Computed values

[BLYP] orthorhombic Sc2AgGa3 (Pmm2), P = 12 GPa: mean atomic volume = 17.0 A^3/atom
[HSEsol] tetragonal MnRuZn4 (P4/mmm) (remark: doubtful: it relaxed to a cell whose proportions differ from the given one's by over 8%): mean atomic volume = 14.2 A^3/atom